Computed values

An O atom (bonded to 2 In and 1 Zn; 3.68 Å from the defect) at an O vacancy holding one H (charge -1; as H on metal; the missing O was bonded to 2 Ga and 1 Zn; nearest metals Ga at 1.4 Å, Ga at 1.4 Å, Zn at 1.9 Å, Ga at 3.8 Å and In at 3.8 Å) in low-density a-InGaZnO4 (ρ = 5.24 g/cm³) was studied in HSE06 on r2SCAN geometries (remark: such values missed their lab check; a learned potential made the glass; metals trap two of the electrons, and in HSE06 such forms are almost never as stable as charge +1), where its ¹⁷O QCC (C_Q) equals 4.81 MHz.